the reaction CCCCHO* + O* → CCCCO* + OH* on Ru(10-11) by r²SCAN+rVV10//rev-vdW-DF2 (remark: the same calculation in rev-vdW-DF2 missed its lab check) → activation energy E_a (reference: reactants adsorbed separately) 2.15 eV
surface reaction CCH2CH2C(ads) + O(ads) → CCH2CHC(ads) + OH(ads) on Ir(111) by r²SCAN+rVV10//rev-vdW-DF2 (remark: the same calculation in rev-vdW-DF2 missed its lab check) → activation energy E_a (reference: reactants adsorbed separately) 1.72 eV
the reaction Si2H6* + Cl* → SiH3SiH2* + HCl* on Mo(110) precovered with 8.9 Cl per nm², 1.12 nm² cell by RPBE//rev-vdW-DF2 (remark: an adsorbed state may be short-lived; the layer rearranges into a higher form than its reference, and a lower one may exist; only an estimate, as no saddle converged) → activation energy E_a (reference: reactants adsorbed separately) 2.31 eV, reverse activation energy relative to the separately adsorbed products 1.78 eV
elementary step *Al(CH3)3 + *RhCl3 → *Al(CH3)3Cl + *RhCl2 on the Rh(111) surface by r²SCAN+rVV10//rev-vdW-DF2 (remark: the same calculation in rev-vdW-DF2 missed its lab check; close to its periodic image, so may depend on the cell's size; only an estimate, as no saddle converged; the slab's lower magnetic state isn't used; further bonds break past the saddle; the top lies below the separated reactants or products) → activation energy E_a (reference: reactants adsorbed separately) 0.56 eV